Computed values

At the r2SCAN+rVV10 level, amorphous Hf55Y45 oxynitride with 32% N (remark: a learned potential made the glass) shows a density of 7.619 g/cm³, a Young's modulus of 138 GPa, a mean coordination of the cations of 5.95, a mean bond length of 2.212 Å and a formation energy of -3.10 eV/atom.
At the DFT-r2SCAN level, amorphous In$_{0.65}$Zn$_{0.2}$Sn$_{0.15}$O$_{1.48}$ (remark: a learned potential made the glass) shows a static dielectric constant of 15.3.
At the r2SCAN+rVV10 level, amorphous Ge17Se63S20 (remark: a learned potential made the glass) shows a density of 3.743 g/cm³, a Young's modulus of 11.7 GPa, a mean coordination of 2.34, a mean bond length of 2.323 Å and a formation energy of -0.0700 eV/atom.
At the DFT-r2SCAN level, amorphous Hf$_{0.47}$Al$_{0.31}$Si$_{0.22}$O$_{1.845}$ (remark: a learned potential made the glass) shows a static dielectric constant of 12.0.
According to r2SCAN with HSE06's shift, amorphous AlHfO$_{x}$N$_{y}$ (Al:Hf = 68:32, O:N = 77:23) (remark: a learned potential made the glass) has a calculated Tauc gap of 4.37 eV and a refractive index at 633 nm of 1.966.
According to r2SCAN+rVV10, amorphous Zn65Ga35 oxide (remark: a learned potential made the glass) has a density of 5.350 g/cm³, a Young's modulus of 94.0 GPa, a mean coordination of the cations of 4.21, a mean bond length of 1.944 Å and a formation energy of -1.72 eV/atom.
At the r2SCAN with HSE06's shift level, amorphous Si$_{0.92}$Zn$_{0.08}$O$_{1.92}$ (remark: a learned potential made the glass) shows a calculated Tauc gap of 6.33 eV and a refractive index at 633 nm of 1.486.
At the r2SCAN with HSE06's shift level, amorphous Si$_{0.39}$B$_{0.28}$P$_{0.28}$Ba$_{0.05}$O$_{1.95}$ (remark: a learned potential made the glass) shows a calculated Tauc gap of 7.38 eV and a refractive index at 633 nm of 1.501.
According to DFT-r2SCAN, amorphous Al$_{0.42}$Si$_{0.38}$Hf$_{0.2}$O$_{1.79}$ (remark: a learned potential made the glass) has a static dielectric constant of 7.68.
According to r2SCAN+rVV10, amorphous SiH (atomic ratio Si:H = 50:50, mass density 1.691 g cm⁻³) (remark: a learned potential made the glass) has a Young's modulus of 38.8 GPa, a mean coordination of 3.98, a mean bond length of 2.341 Å, a formation energy of 0.143 eV/atom and a pressure of 0.92 GPa.
According to r2SCAN with HSE06's shift, amorphous Al$_{0.71}$Si$_{0.16}$Ba$_{0.08}$Sr$_{0.05}$O$_{1.515}$ (remark: a learned potential made the glass) has a calculated Tauc gap of 5.75 eV and a refractive index at 633 nm of 1.642.
According to r2SCAN with HSE06's shift, amorphous Si$_{0.79}$B$_{0.21}$O$_{1.895}$ (remark: a learned potential made the glass) has a calculated Tauc gap of 8.29 eV and a refractive index at 633 nm of 1.465.
At the r2SCAN with HSE06's shift level, amorphous Ge$_{0.1}$Sb$_{0.11}$Se$_{0.79}$ (remark: a learned potential made the glass; this method failed a lab check: Tauc gap, between like materials) shows a calculated Tauc gap of 1.45 eV.
According to r2SCAN with HSE06's shift, amorphous AlZrO$_{x}$N$_{y}$ (Al:Zr = 64:36, O:N = 54:46) (remark: a learned potential made the glass) has a calculated Tauc gap of 3.64 eV and a refractive index at 633 nm of 2.166.
According to r2SCAN+rVV10, amorphous Ge$_{0.37}$As$_{0.24}$Te$_{0.39}$ (remark: a learned potential made the glass) has a density of 5.294 g/cm³, a Young's modulus of 29.6 GPa, a mean coordination of 3.00, a mean bond length of 2.601 Å and a formation energy of 0.0803 eV/atom.
At the r2SCAN+rVV10 level, amorphous Si–C (67 at.% Si and 33 at.% C, mass density 2.599 g cm⁻³) (remark: a learned potential made the glass) shows a Young's modulus of 186 GPa, a mean bond length of 2.079 Å, a formation energy of 0.232 eV/atom and a pressure of -5.0 GPa.
According to r2SCAN with HSE06's shift, amorphous Sb43Te57 (remark: a learned potential made the glass; this method failed a lab check: Tauc gap, between like materials) has a calculated Tauc gap of 0.680 eV.
According to r2SCAN+rVV10, amorphous As$_{0.22}$Sb$_{0.22}$Te$_{0.32}$Se$_{0.24}$ (remark: a learned potential made the glass) has a density of 5.386 g/cm³, a Young's modulus of 20.5 GPa, a mean coordination of 2.54, a mean bond length of 2.677 Å and a formation energy of -0.0116 eV/atom.
According to r2SCAN with HSE06's shift, melt-quenched amorphous Si0.72Ca0.17Y0.11Ox (remark: a learned potential made the glass) has a calculated Tauc gap of 6.75 eV and a refractive index at 633 nm of 1.583.
At the DFT-r2SCAN level, amorphous SiAlCaO$_{x}$N$_{y}$ (Si:Al:Ca = 57:31:12, O:N = 83:17) (remark: a learned potential made the glass) shows a static dielectric constant of 6.96.
According to DFT-r2SCAN, amorphous Al$_{0.5}$Si$_{0.38}$La$_{0.12}$O$_{1.69}$ (remark: a learned potential made the glass) has a formation energy of -3.115 eV/atom.
At the DFT-r2SCAN level, amorphous Zn$_{0.33}$Sn$_{0.27}$Mg$_{0.21}$Ge$_{0.19}$O$_{1.46}$ (remark: a learned potential made the glass) shows a static dielectric constant of 12.9.
At the r2SCAN with HSE06's shift level, amorphous Ta70Hf17Ti13 oxide (remark: a learned potential made the glass) shows a calculated Tauc gap of 4.46 eV and a refractive index at 633 nm of 2.110.
At the DFT-r2SCAN level, amorphous Sn$_{0.66}$Ga$_{0.21}$Zn$_{0.13}$O$_{1.765}$ (remark: a learned potential made the glass) shows a static dielectric constant of 13.5.